DFT results

## electron ionization of gaseous GeCl(OH) with neutral loss of GeCl to leave OH⁺ and 2 free electrons
PBE0-D3(BJ)//ωB97X-D3(BJ) results
remark: not checked against measurements
thermochemical threshold energy at 0 K: 17.29 eV

## one Ni atom on free-standing pristine monolayer 1T-PtSe2
RPBE on r²SCAN+rVV10 geometries results
remark: the same calculation in r2SCAN+rVV10 missed its lab check; may not be converged
energy relative to the free atom (at the transition state for passing through): -0.79 eV

## transition state of the gas-phase protolysis WH2Cp2 + HCl → WHCp2Cl + H2, on the singlet potential energy surface
ωB97X-D3(BJ) results
magnitude of the imaginary frequency: 629 cm-1
W-H distance (additional bond between the two reactants): 2.39 Å
W-H Mayer bond order (additional bond between the two reactants): 0.16
total Hirshfeld charge on the first reactant's atoms: 0.53 e

## Pd$_{2}$B in Pnnm, #58
RPBE//rev-vdW-DF2 results
remark: not checked against measurements; counts from a falsely ferromagnetic state of an element
harmonic enthalpy of formation at 298 K: -0.288 eV/atom

## outward C diffusion at Ru(10$\bar{1}$0), 1.4 C nm⁻², initial state: lowest-energy site 2.15–4.3 Å deep, final state: lowest-energy site ≤ 2.15 Å deep
rev-vdW-DF2 results
overall barrier (without zero-point energy): 1.60 eV
zero-point correction to the barrier: -0.01 eV
rate prefactor (300 °C): 7.7e+12 s⁻¹

## the reaction Ru(EtCp)(dmpd)(g) → Ru(s) + 9 C(s) + 5 CH4(g), dmpd: 2,4-dimethylpentadienyl
rev-vdW-DF2 results
remark: this method missed its lab check, putting depositions too far uphill
electronic reaction energy: -5.27 eV
reaction free energy with each gas at 1 bar (200 °C): -7.92 eV
reaction free energy with each gas at 1 bar (300 °C): -8.41 eV
reaction free energy with each gas at 1 bar (400 °C): -8.88 eV

## Mo_1 on Pd(111)
transition-state theory on r²SCAN+rVV10 with PBEsol's prefactor results
remark: this method missed its lab check on barriers; functionals disagree on its spin; the slab's magnetism may be an artefact; only a scale, as the barrier is under 3 kT
rate per path of hopping in the easiest direction (100 °C): 3.8e+11 s⁻¹
rate per path of hopping in the easiest direction (250 °C): 7.5e+11 s⁻¹
rate per path of hopping in the easiest direction (400 °C): 1.1e+12 s⁻¹

## amorphous InGaZnO$_{4}$ quenched at 270 K/ps, O atom (bonded to 2 In, 1 Ga and 1 Zn; 2.55 Å from the defect) at an O vacancy holding one H (charge +1; as H on metal; the missing O was bonded to 2 In and 2 Ga; nearest metals Ga at 1.8 Å, In at 2.1 Å, Ga at 2.3 Å, In at 2.5 Å and In at 3.6 Å)
HSE06 on r²SCAN geometries results
remark: such values missed their lab check; a learned potential made the glass
quadrupole coupling C_Q of ¹⁷O: 4.26 MHz

## zinc-blende GaAs in F-43m, Br on As's site
hybrid DFT (HSE06) results
distance from the Br atom to its nearest neighbour, Ga (charge +1): 2.68 Å
displacement of the Br atom from the lattice site (charge +1): 0.10 Å

## Si(CH$_{2}$SiH$_{3}$)(OH)$_{2}$-NHSiH$_{3}$ cluster model of SiCN at the second transition state of silicon–nitrogen bond scission by OH⁻ in aqueous medium, 3 further explicit waters, etchant at 1 mol/L, associative path; at this point: Si-N breaks and H transfer
B3LYP-D4/C-PCM results
Si-N distance (bond to the leaving group): 1.981 Å
magnitude of the imaginary frequency: 1094 cm-1

## gaseous RhHCl, name: chlorohydridorhodium
ωB97M-V without VV10//ωB97X-D3(BJ) results
dipole moment: 4.45 D

## nitrogen incorporated in place of oxygen in an amorphous In-Zn-O network (In-to-Zn ratio of 1 to 2), site: O, original coordination: 3 Zn (1.86, 1.90, 1.90 Å), Fermi level: CBM, reference states: ½N$_{2}$ and ½O$_{2}$
DFT (r2SCAN) results
remark: a learned potential made the glass; not checked against measurements, and a related check on crystals missed; one site in one model
formation energy (charge +1): 4.79 eV
formation energy (charge -1): 4.33 eV